Computed values

formula & symmetry & case & functional & remark & binding energy of interstitial Br to the vacancy (positive if they attract, without zero-point energy) [eV] & binding energy of interstitial Br to the vacancy (positive if they attract, with zero-point energy) [eV] \\
\hline
aluminium & Fm-3m, No. 225 & vacancy-trapped bromine, nearest neighbors of Br: 12 Al & r2SCAN & not checked against measurements; the small cell strains the interstitial, raising its energy & 3.44 & 3.46 \\
nickel & Fm-3m, No. 225 & vacancy-trapped bromine, ferromagnetic, Br with 12 Ni neighbors & RPBE & not checked against measurements; the small cell strains the interstitial, raising its energy & 4.84 & 4.87 \\